| Crystal | Space group | Case | Theory | Remark | Result |
|---|---|---|---|---|---|
| zinc-blende cadmium sulfide | - | lead replacing cadmium | G0W0@r²SCAN + r²SCAN relaxation energies | spin-orbit coupling matters here, and is left out; not converged with the cell's size; not checked against measurements | transition level above valence band (+2/+1) 0.57 eV; transition level above valence band (+1/0) 1.04 eV |
| cubic yttrium oxide | Ia-3, no. 206 | vanadium replacing yttrium, Y site type: 6 × O at mean 2.28 Å, spin polarization 0 μB at q = +2 and 1 μB at q = +1 | DD-r²SCAN | - | transition level above valence band (+2/+1) 2.34 eV; transition level below conduction band (+2/+1) 4.48 eV |
| rhombohedral antimony telluride | R-3m, no. 166 | silicon in an interstitial position | DFT-HSE06 | an unsure finite-size correction; a lower state may be missing; spin-orbit coupling matters here, and is left out; a charge may not be stable; this method missed its lab check | transition level above valence band (+4/+2) 0.02 eV; transition level below conduction band (+4/+2) 0.45 eV |
| PbZrO3 (lead zirconate) | Pbam, no. 55 | cobalt replacing lead, 4-fold oxygen-coordinated 4g site, mean bond distance 2.50 Å | r²SCAN with HSE06 band edges | less sure for a partly filled d or f shell; a charge may not be stable; the host's gap is unsure; this method missed its lab check | transition level above valence band (-1/-2) 3.34 eV; transition level below conduction band (-1/-2) 0.52 eV; transition level above valence band (-2/-3) 3.41 eV; transition level below conduction band (-2/-3) 0.44 eV |
| AlInP2 | P-4m2, no. 115 | sodium in an interstitial position | HSE06 + a hydrogenic model with r²SCAN's band mass | a lower state may be missing; this method missed its lab check | transition level above valence band (+1/0) 2.22 eV; transition level below conduction band (+1/0) 0.05 eV |
| cubic Sc2O3 | Ia-3 | Ca on Sc's site, on the 8a site with 6 O neighbours at a mean 2.12 Å | DD-RSH-CAM | the host's gap may be too wide; this method missed its lab check | transition level above valence band (+2/+1) 1.25 eV; transition level below conduction band (+2/+1) 6.03 eV; transition level above valence band (+1/-1) 1.77 eV; transition level below conduction band (+1/-1) 5.51 eV |
| Si2N2O (disilicon dinitride oxide) | Cmc21, no. 36 | pair made of phosphorus replacing silicon and aluminum replacing silicon, energetically preferred configuration in each charge state | DD-r²SCAN | the pair may not be bound; not checked against measurements | transition level above valence band (0/-2) 6.40 eV; pressure coefficient of the transition level's height above the valence band (0/-2) 47 meV/GPa; pressure coefficient of the transition level's depth below the conduction band (0/-2) 17 meV/GPa |
| 4H-silicon carbide | - | pair made of scandium replacing silicon and gallium replacing silicon, energetically preferred configuration in each charge state | HSEsol | the pair may not be bound; its two charges lie on unlike sites or axes; not checked against measurements | transition level above valence band (-1/-2) 1.23 eV; pressure coefficient of the transition level's height above the valence band (-1/-2) 7 meV/GPa; pressure coefficient of the transition level's depth below the conduction band (-1/-2) -5 meV/GPa |
| C | Fd-3m | Sn on C's site next to interstitial H, in its lowest form at each charge | DD-r²SCAN | the pair may not be bound | transition level above valence band (0/-1) 4.00 eV; pressure coefficient of the transition level's height above the valence band (0/-1) 3 meV/GPa; pressure coefficient of the transition level's depth below the conduction band (0/-1) 3 meV/GPa |
| Zn4SeS3 | P-43m | Y on Zn's site, an ordered alloy | HSE06 + a hydrogenic model with r²SCAN's band mass | the host's gap may be too narrow; this method missed its lab check | transition level above valence band (+1/0) 3.00 eV; transition level below conduction band (+1/0) 0.03 eV |
| alpha-Al2O3 | R-3c | Mo on Al's site, net spin 1 μB at charge -2 and 0 μB at charge -3 | DD-r²SCAN | - | transition level above valence band (-2/-3) 9.20 eV; transition level below conduction band (-2/-3) 0.95 eV |
| BiSbTe3 | P2/m, no. 10 | tantalum replacing antimony, atomically ordered alloy | DFT-HSE06 | an unsure finite-size correction; spin-orbit coupling matters here, and is left out; less sure for a partly filled d or f shell; a charge may not be stable; this method missed its lab check | transition level above valence band (+2/+1) 0.39 eV; transition level below conduction band (+2/+1) 0.24 eV; transition level above valence band (+1/0) 0.56 eV; transition level below conduction band (+1/0) 0.08 eV |
| rutile germanium dioxide | - | nickel replacing germanium, spin state with total moment 0 μB for defect charge 0 and 1 μB for defect charge -1 | HISS | this method missed its lab check | transition level above valence band (0/-1) 1.39 eV; transition level below conduction band (0/-1) 3.65 eV |
| BN | F-43m | Au on B's site | r²SCAN with HSE06 band edges | spin-orbit coupling matters here, and is left out; less sure for a partly filled d or f shell; a charge may not be stable; an unsure finite-size correction; the host's gap may be too narrow | transition level above valence band (+2/+1) 0.25 eV; transition level below conduction band (+2/+1) 5.54 eV |
| MgAl2O4 spinel | Fd-3m | vanadium (V, which isn't a vacancy) on Mg's site | r²SCAN with HSE06 band edges | less sure for a partly filled d or f shell; an unsure finite-size correction; the host's gap may be too narrow; this method missed its lab check | transition level above valence band (+3/+2) 1.75 eV; transition level below conduction band (+3/+2) 5.43 eV |
| zinc-blende gallium arsenide | - | arsenic self-interstitial, spin magnetic moments of 1 and 0 μB in charge states 0 and -1, respectively, metastable in charge state 0 | HISS | this method missed its lab check | transition level above valence band (0/-1) 1.09 eV; transition level below conduction band (0/-1) 0.63 eV |
| wurtzite zinc oxide | P63mc, no. 186 | pair made of a vacancy on the zinc sublattice and sulfur replacing oxygen, energetically preferred configuration in each charge state | DD-r²SCAN | not checked against measurements | transition level above valence band (+1/0) 1.44 eV; pressure coefficient of the transition level's height above the valence band (+1/0) -25 meV/GPa; pressure coefficient of the transition level's depth below the conduction band (+1/0) 40 meV/GPa |
| Si2CN4 (silicon carbodiimide nitride) | Aea2, no. 41 | silver replacing silicon | G0W0@r²SCAN + r²SCAN relaxation energies | less sure for a partly filled d or f shell; the host's gap may be too narrow; not converged with the cell's size; not checked against measurements | transition level above valence band (+2/+1) 1.17 eV; transition level above valence band (-1/-2) 2.78 eV |
| diamond cubic silicon | Fd-3m, no. 227 | pair made of a sulfur substitutional and a germanium substitutional, spin state with total moment 1 μB for defect charge +1 and 0 μB for defect charge 0 | DD-r²SCAN | - | transition level above valence band (+1/0) 0.93 eV; transition level below conduction band (+1/0) 0.22 eV |
| B-niobium pentoxide | C2/c, no. 15 | rhodium replacing niobium | r²SCAN with HSE06 band edges | less sure for a partly filled d or f shell; the host's gap is unsure | transition level above valence band (+2/+1) 0.75 eV; transition level below conduction band (+2/+1) 3.31 eV; transition level above valence band (+1/0) 1.44 eV; transition level below conduction band (+1/0) 2.62 eV |
| rutile tin dioxide | P42/mnm, no. 136 | rhodium replacing tin, energetically preferred configuration in each charge state | DFT-HSE06 | not checked against measurements | transition level above valence band (+1/0) 0.94 eV; pressure coefficient of the transition level's height above the valence band (+1/0) 5 meV/GPa; pressure coefficient of the transition level's depth below the conduction band (+1/0) 50 meV/GPa |
| WO3 (tungsten trioxide) | P21/c, no. 14 | beryllium replacing tungsten | DD-RSH-CAM | - | transition level above valence band (-1/-4) 2.63 eV; transition level below conduction band (-1/-4) 1.23 eV |
| monoclinic hafnium oxide | - | pair made of titanium replacing hafnium and magnesium replacing hafnium, energetically preferred configuration in each charge state | DD-r²SCAN | the pair may not be bound; not checked against measurements | transition level above valence band (-2/-3) 4.73 eV; pressure coefficient of the transition level's height above the valence band (-2/-3) 33 meV/GPa; pressure coefficient of the transition level's depth below the conduction band (-2/-3) -25 meV/GPa |
| 2H-aluminum nitride | - | pair made of hydrogen in an interstitial position and titanium replacing aluminum, spin magnetic moments of 0 and 1 μB in charge states +2 and +1, respectively, metastable in charge state +2 | HISS | one charge is never the lowest (negative U); the pair isn't bound at some charges; this method missed its lab check | transition level above valence band (+2/+1) 2.63 eV; transition level below conduction band (+2/+1) 3.99 eV |
| ZnMgSe2 | P-4m2, no. 115 | niobium replacing zinc, atomically ordered alloy | r²SCAN+rVV10 with HSE06 band edges | less sure for a partly filled d or f shell; a charge may not be stable; an unsure finite-size correction; the host's gap may be too narrow | transition level above valence band (+3/+2) 0.22 eV; transition level below conduction band (+3/+2) 2.72 eV |
| α-quartz silica | - | pair made of hafnium replacing silicon and fluorine replacing oxygen, spin magnetic moments of 0 and 1 μB in charge states +1 and 0, respectively, metastable in charge state +1 | DFT-HSE06 | it has rearranged away from the named sites; one charge is never the lowest (negative U) | transition level above valence band (+1/0) 5.56 eV; transition level below conduction band (+1/0) 2.26 eV |
| bixbyite indium oxide | Ia-3, no. 206 | tellurium replacing oxygen, spin state with total moment 0 μB for defect charge +2 and 1 μB for defect charge +1 | DFT-HSE06 | one charge is never the lowest (negative U) | transition level above valence band (+2/+1) 2.31 eV; transition level below conduction band (+2/+1) 0.29 eV |
| single chlorine adatom on a free-standing 2H-MoS2 monolayer compressed biaxially by 2% | - | - | DFT-HSE06 | such values missed their lab check | transition level above valence band (+1/0) 0.42 eV; transition level below conduction band (+1/0) 2.08 eV; transition level relative to the vacuum level (+1/0) -5.86 eV; transition level above valence band (0/-1) 1.41 eV; transition level below conduction band (0/-1) 1.09 eV; transition level relative to the vacuum level (0/-1) -4.87 eV |
| Zn7MgSe8 | F-43m, no. 216 | rhenium replacing magnesium, atomically ordered alloy | G0W0@r²SCAN + r²SCAN relaxation energies | spin-orbit coupling matters here, and is left out; less sure for a partly filled d or f shell; the host's gap may be too narrow; not converged with the cell's size; not checked against measurements | transition level above valence band (+2/+1) 0.92 eV |
| β-Si3N4 | P63/m | C on N's site next to Mg on Si's site, in its lowest form at each charge | DD-r²SCAN | not checked against measurements | transition level above valence band (0/-1) 2.22 eV; pressure coefficient of the transition level's height above the valence band (0/-1) 1 meV/GPa; pressure coefficient of the transition level's depth below the conduction band (0/-1) 13 meV/GPa |
| rhombohedral bismuth selenide | R-3m, no. 166 | platinum in an interstitial position | r²SCAN+rVV10 with HSE06 band edges | a lower state may be missing; spin-orbit coupling matters here, and is left out; less sure for a partly filled d or f shell; a charge may not be stable; this method missed its lab check | transition level above valence band (+4/+3) 0.09 eV; transition level below conduction band (+4/+3) 0.71 eV; transition level above valence band (+3/+2) 0.22 eV; transition level below conduction band (+3/+2) 0.59 eV |
| self-trapped holes (a peroxide at charge +2) in amorphous In-Ga-Zn oxide (In:Ga:Zn = 1:1:2) | - | average taken over sites lying at the VB edge E_V | HSE06 (relaxed in HSE06) | a learned potential made the glass; not checked against measurements, and a related check on crystals missed | transition level above valence band (+1/0) 0.56 eV |